r2SCAN+rVV10 run on BaTiSe2H2 [Pmm2, #25], Bi_Se (6-fold site), on 1 of 8 sublattice sites (remark: doubtful) finished: net magnetic moment of the simulation cell (spin only) = 1 Bohr magnetons
DFT (PBE) run on PtSeTe [P3m1], Bi substituting for Se, 1 in 9 finished: cell length a = 3.967 angstrom, c = 5.397 angstrom, mean distance between the dopant and its 3 nearest neighbours = 2.791 angstrom, lattice volume change on a per-atom basis = 4.022 %
PBE+D3(BJ) run on ordered Sn0.5Si0.5O2 [P-421m, #113], Va_Si⁰, 24 atoms/cell finished: theoretical largest energy gap near the Fermi level = 1.736 eV, theoretical highest occupied to lowest unoccupied eigenvalue gap = 0.000 eV
DFT (PBE) run on Hf4ZnSn [C2/m, #12] finished: D(E) averaged from about 0.2 eV below to about 0.2 eV above E_F = 0.457 states/eV per atom
PBE+D3(BJ) run on ordered ZrSnS1.5Se2.5 [P1, #1], As_Se (site 4 of 5), on 1 of 10 sublattice sites finished: cell length a = 3.706 angstrom, b-axis length = 6.467 angstrom, c = 12.55 angstrom, mean distance between the dopant and its 3 nearest neighbours = 2.714 angstrom, lattice volume change on a per-atom basis = -0.501 %
DFT-LDA run on GeSb2S2Te2 [R3m], sheet, 1 layer (remark: doubtful) finished: electron affinity χ = 5.64 eV
MACE-MPA-0 (machine-learned potential) run on auricupride (AuCu3), (111) slab, film 8.7 angstroms in thickness finished: surface formation energy = 0.99 J m⁻²
DFT (PBEsol) run on Ac2ZnPb [Fm-3m, #225], La_Ac, on 1 of 16 sublattice sites finished: D(E) averaged from about 0.4 eV below to about 0.4 eV above E_F = 0.899 states/eV per atom